Simulation summary

compound; space group; theory; result; observed
Al₃CuNi₂Y₃; P-62m; MACE-MPA-0 (machine-learned potential); "elastic constant C44 62.18 GPa; νH 0.286; vL (polycrystal) 5.141 km/s; polycrystalline shear wave velocity 2.816 km/s; Debye characteristic temperature from elastic data 353.0 K"; -
As₂Hf₆V; P-62m; PET-MAD-S 1.6 (machine-learned potential); "elastic constant C44 88.29 GPa; νH 0.290; vL (polycrystal) 4.130 km/s; polycrystalline shear wave velocity 2.246 km/s; Debye characteristic temperature from elastic data 278.9 K"; -
Ru4Rh3Co5; P3m1; PET-OMat-S (machine-learned potential); "elastic constant C44 99.39 GPa; νH 0.269"; -
TaW₈; I4/mmm; EAM (force field); "elastic constant C44 150.7 GPa; νH 0.288; vL (polycrystal) 5.060 km/s; polycrystalline shear wave velocity 2.763 km/s; Debye characteristic temperature from elastic data 363.8 K"; -
AgIrO₆Pt₂; R3; r²SCAN; "elastic constant C44 30.14 GPa; νH 0.403; vL (polycrystal) 4.476 km/s; polycrystalline shear wave velocity 1.805 km/s; Debye characteristic temperature from elastic data 267.6 K"; -
NiAs-type AlAs; -; MACE-MPA-0 (machine-learned potential); "elastic constant C44 36.91 GPa; νH 0.313; vL (polycrystal) 5.290 km/s; polycrystalline shear wave velocity 2.762 km/s; Debye characteristic temperature from elastic data 347.5 K"; "AlAs (F-43m): Poisson's ratio 0.27, longitudinal speed of sound 5.7 km/s (approximate, derived from GaAs/AlAs superlattice line frequencies with elastic model, along growth axis, Raman folded acoustic phonons); AlAs (cubic, F-43m): Debye temperature 417 K (300 K)"
CaN₂SrZn; I4mm; HISS; "elastic constant C44 26.06 GPa; νH 0.279; vL (polycrystal) 5.752 km/s; polycrystalline shear wave velocity 3.186 km/s; Debye characteristic temperature from elastic data 407.0 K"; -
Au₄BaPd₂; I4/mmm; PET-MAD-S 1.6 (machine-learned potential); "elastic constant C44 21.18 GPa; νH 0.383; vL (polycrystal) 3.151 km/s; polycrystalline shear wave velocity 1.371 km/s; Debye characteristic temperature from elastic data 170.0 K"; -
MoPd₇; I4/mmm; SevenNet-l3i5 (machine-learned potential); "elastic constant C44 75.85 GPa; νH 0.356; vL (polycrystal) 4.575 km/s; polycrystalline shear wave velocity 2.163 km/s; Debye characteristic temperature from elastic data 291.1 K"; -
V2NiCu; P4/mmm; MACE-MPA-0 (machine-learned potential); "elastic constant C44 106.8 GPa; νH 0.343; vL (polycrystal) 5.529 km/s; polycrystalline shear wave velocity 2.700 km/s; Debye characteristic temperature from elastic data 389.3 K"; -
Cd₄Se₇TeZn₄; P3m1; PET-OMat-S (machine-learned potential); "elastic constant C44 15.68 GPa; νH 0.328"; -
Cs₂H₄Pd; I4/mmm; r²SCAN; "elastic constant C44 5.57 GPa; νH 0.324; vL (polycrystal) 2.293 km/s; polycrystalline shear wave velocity 1.171 km/s; Debye characteristic temperature from elastic data 133.9 K"; -
CoFeNi₃; P3m1; PET-OMat-S (machine-learned potential); "elastic constant C44 58.70 GPa; νH 0.295"; -
ordered Hf₀.₅Ti₁.₅Al; P-3m1; PET-MAD-S 1.6 (machine-learned potential); "elastic constant C44 63.50 GPa; νH 0.262"; -
C₈MoSi₅W₂; R3m; PET-OMAD-S (machine-learned potential); "elastic constant C44 60.29 GPa; νH 0.318"; -
CuRh₃; P-6m2; PET-MAD-S 1.6 (machine-learned potential); "elastic constant C44 72.09 GPa; νH 0.314; vL (polycrystal) 5.494 km/s; polycrystalline shear wave velocity 2.861 km/s; Debye characteristic temperature from elastic data 401.5 K"; -